{"formula": "F-43m ZnSe(110) on P-4m2 InGaP2(100) [zincblende (110)], fit 3", "xc": "r²SCAN+rVV10 with dielectric-dependent hybrid r²SCAN band edges", "remark": "this method missed its lab check", "barrier height for holes going from ZnSe to InGaP₂ [eV]": -0.80, "barrier height for electrons going from InGaP₂ to ZnSe [eV]": 0.05}
{"formula": "PtSeS on MoSe2", "xc": "r²SCAN+rVV10 with HSE06 band edges", "barrier height for electrons going from MoSe₂ to PtSeS [eV]": -0.667}
{"formula": "Pt₃In/cadmium sulfide (0001̄) interface", "xc": "r²SCAN with HSE06 band edges", "remark": "this method failed its lab check", "Φ_Bn [eV]": 0.07, "Φ_Bp [eV]": 2.10}
{"formula": "CuAu (101)/WC-terminated ditungsten carbide (110)", "xc": "r²SCAN+rVV10", "work of separation [J/m^2]": 3.18, "W_adh (upper limit 2 × metal surface energy) [J/m^2]": 2.81, "wetting angle θ [deg]": 0, "equilibrium interfacial distance d_0 [angstrom]": 1.60}
{"formula": "I4/mmm WSi2(101) on P63/mmc BaAgSb(0001)", "xc": "r²SCAN+rVV10", "minimum atom–atom distance between film and substrate [angstrom]": 3.35, "potential step due to the interface dipole [eV]": 3.62}
{"formula": "rhombohedral gallium oxide (011̄2)/cubic strontium oxide (100) interface", "xc": "r²SCAN+rVV10 with HSE06 band edges", "barrier height for holes going from Ga₂O₃ to SrO [eV]": -0.33, "barrier height for electrons going from SrO to Ga₂O₃ [eV]": -0.47}
{"formula": "cubic silicon (100) grown on cubic lead sulfide (100)", "xc": "r²SCAN+rVV10", "work of separation [J/m^2]": 1.13, "minimum atom–atom distance between film and substrate [angstrom]": 2.06, "potential step due to the interface dipole [eV]": 0.54}
{"formula": "rhombohedral RbNdS₂ (101̄4)/tetragonal InGaAs₂ (100) [zincblende (110)] interface", "xc": "r²SCAN+rVV10 with HSE06 band edges", "remark": "4f levels left out", "barrier height for holes going from RbNdS₂ to InGaAs₂ [eV]": -1.51, "barrier height for electrons going from InGaAs₂ to RbNdS₂ [eV]": 1.01}
{"formula": "CuAu (101)/lanthanum aluminate (112̄0)", "xc": "r²SCAN+rVV10", "remark": "this method failed a lab check: a work of adhesion's change between two substrates", "work of separation [J/m^2]": 0.89, "W_adh (upper limit 2 × metal surface energy) [J/m^2]": 0.89, "wetting angle θ [deg]": 112}
{"formula": "TaPt2 on GaN(0001)", "xc": "r2SCAN", "areal energy density of the interface [J/m^2]": 1.72}
{"formula": "orthorhombic barium chloride (001) grown on cubic strontium titanate (100)", "xc": "r²SCAN+rVV10", "work of separation [J/m^2]": 0.78, "minimum atom–atom distance between film and substrate [angstrom]": 2.45, "potential step due to the interface dipole [eV]": -0.21}
{"formula": "Pt(111) on Nb2O5(100) (B-type pentoxide structure)", "xc": "r²SCAN+rVV10", "equilibrium interfacial distance d_0 [angstrom]": 2.04}
{"formula": "Ti on AlN(000-1)", "xc": "r2SCAN", "areal energy density of the interface [J/m^2]": -0.97}
{"formula": "I4/mcm Mo5Si3(110) on I-42d CdSnAs2(110)", "xc": "r²SCAN+rVV10", "minimum atom–atom distance between film and substrate [angstrom]": 2.50, "potential step due to the interface dipole [eV]": 0.08}
{"formula": "Cmcm NbB(001) on R3c ZnSnO3(11-20)", "xc": "r²SCAN+rVV10 with HSE06 band edges", "remark": "this method failed a lab check: a barrier's change between two metals on one substrate", "Φ_Bn [eV]": -0.02, "Φ_Bp [eV]": 3.16}
{"formula": "hexagonal zirconium (101̄0) grown on orthorhombic Cu₂MgSiSe₄ (110)", "xc": "r²SCAN+rVV10", "remark": "this method failed a lab check: work of separation", "work of separation [J/m^2]": 2.25}
{"formula": "interface of In₀.₁₈₇₅Al₀.₂₅Ga₀.₅₆₂₅As with Al₀.₃₇₅Ga₀.₆₂₅As₀.₆₂₅P₀.₃₇₅, strained to GaAs (001)", "xc": "HSE06+SOC", "barrier height for electrons going from In₀.₁₈₇₅Al₀.₂₅Ga₀.₅₆₂₅As to Al₀.₃₇₅Ga₀.₆₂₅As₀.₆₂₅P₀.₃₇₅ [eV]": 0.184, "barrier height for holes going from In₀.₁₈₇₅Al₀.₂₅Ga₀.₅₆₂₅As to Al₀.₃₇₅Ga₀.₆₂₅As₀.₆₂₅P₀.₃₇₅ [eV]": 0.266, "calculated band gap E_g of In₀.₁₈₇₅Al₀.₂₅Ga₀.₅₆₂₅As [eV]": 1.429, "calculated band gap E_g of Al₀.₃₇₅Ga₀.₆₂₅As₀.₆₂₅P₀.₃₇₅ [eV]": 1.879}
{"formula": "I4/m Nb4N5(001) on Fm-3m K2PtCl6(100)", "xc": "r²SCAN+rVV10 with HSE06 band edges", "remark": "this method failed a lab check: a barrier's change between two metals on one substrate", "Φ_Bn [eV]": 0.49, "Φ_Bp [eV]": 2.44}
{"formula": "single-layer tin diselenide/tungsten (110)", "xc": "r²SCAN+rVV10", "remark": "the sheet didn't stay whole", "rigid work of separation [J/m^2]": 6.270, "monolayer–substrate separation [angstrom]": 1.935, "WF of the contact [eV]": 5.024, "ΔE_vac on adding the sheet [eV]": 0.411}
{"formula": "thallium (0001)/lithium gallate (010)", "xc": "r²SCAN+rVV10", "equilibrium interfacial distance d_0 [angstrom]": 2.36}
{"formula": "cubic Ti₃InN (100) grown on tetragonal HgCdTe₂ (001) [zincblende (100)]", "xc": "r²SCAN+rVV10", "minimum atom–atom distance between film and substrate [angstrom]": 2.67, "potential step due to the interface dipole [eV]": -0.70}
{"formula": "triclinic CaGe₂O₅ (100)/monoclinic ScAl₃N₄ (010) [wurtzite (11-20)] interface", "xc": "r²SCAN+rVV10 with HSE06 band edges", "barrier height for holes going from CaGe₂O₅ to ScAl₃N₄ [eV]": -2.00, "barrier height for electrons going from ScAl₃N₄ to CaGe₂O₅ [eV]": -2.37}
{"formula": "P in place of Si at the interface of TiC(111) on 4H-SiC(000-1)", "case": "3.05×10¹⁴ per cm²", "xc": "HSE06", "remark": "a nearly equal site gives another shift; the Fermi level reaches a band edge; an idealized interface; the same calculation in r2SCAN failed its lab check on Si and Ge", "change in electron barrier height upon doping [eV]": -0.48}
{"formula": "hexagonal tantalum disulfide (0001) grown on tetragonal Ba₂TiSi₂O₈ (100)", "xc": "r²SCAN+rVV10", "remark": "this method failed a lab check: work of separation", "work of separation [J/m^2]": 0.41}
{"formula": "H as an interstitial at the interface of Y3Si5(0001) on Si(111)", "case": "1.3×10¹⁴ per cm²", "xc": "r2SCAN", "remark": "an idealized interface; this method failed its lab check", "energy of an interstitial in bulk Si relative to the main interface site [eV]": 2.49, "E(interstitial at interface) − E(main interface site) [eV]": 0.00, "ΔE (main interface site → interstitial site in bulk Y₃Si₅) [eV]": 0.61}
{"formula": "Fm-3m AcH2(111) on Cmc21 Si2N2O(110)", "xc": "r²SCAN+rVV10 with HSE06 band edges", "remark": "this method failed a lab check: a barrier's change between two metals on one substrate", "Φ_Bn [eV]": 3.11, "Φ_Bp [eV]": 3.54}
{"formula": "C2/m Ga2O3(100) on Pm-3m CsPbBr3(100)", "xc": "r²SCAN+rVV10", "work of separation [J/m^2]": 0.46, "minimum atom–atom distance between film and substrate [angstrom]": 2.91, "potential step due to the interface dipole [eV]": 0.34}
{"formula": "Zr2Ga on GaN(000-1)", "xc": "r2SCAN", "areal energy density of the interface [J/m^2]": -2.21}
{"formula": "cubic barium zirconate (110)/tetragonal lanthanum copper oxyselenide (102) interface", "xc": "r²SCAN+rVV10 with HSE06 band edges", "barrier height for holes going from BaZrO₃ to LaCuOSe [eV]": -3.47, "barrier height for electrons going from LaCuOSe to BaZrO₃ [eV]": -1.42}
{"formula": "arsenic replacing silicon at the interface between PtSi(001) and Si(001)", "case": "0.84 x 10^14 cm^-2", "xc": "r2SCAN", "remark": "a nearly equal site gives another shift; an idealized interface; this method failed its lab check", "relative energy E_rel on an interior Si lattice site (main interface site taken as zero) [eV]": 0.82, "energy at the substitutional site in the seventh Si atomic layer relative to the main interface site [eV]": 0.61, "dopant energy on the Si lattice site in the third Si atomic layer from the interface, relative to the primary interface site [eV]": 0.21, "E(Si site, 2nd atomic layer of Si) − E(main interface site) [eV]": 0.01, "E(Si site, 1st atomic layer of Si) − E(main interface site) [eV]": 0.00, "energy at the Si site in bulk PtSi relative to the main interface site [eV]": 1.74}
{"formula": "β-Al0.25Ga1.75O3/β-AlIn0.25Ga0.75O3 on β-Ga2O3(010)", "xc": "a dielectric-dependent hybrid+SOC", "barrier height for electrons going from β-Al₀.₂₅Ga₁.₇₅O₃ to β-AlIn₀.₂₅Ga₀.₇₅O₃ [eV]": 0.361, "calculated band gap E_g of β-Al₀.₂₅Ga₁.₇₅O₃ [eV]": 5.240, "calculated band gap E_g of β-AlIn₀.₂₅Ga₀.₇₅O₃ [eV]": 5.733}
{"formula": "tetragonal Ba₂TiSi₂O₈ (100)/orthorhombic SrCaSi (100) interface", "xc": "r²SCAN+rVV10 with HSE06 band edges", "barrier height for holes going from Ba₂TiSi₂O₈ to SrCaSi [eV]": -4.96, "barrier height for electrons going from SrCaSi to Ba₂TiSi₂O₈ [eV]": 0.06}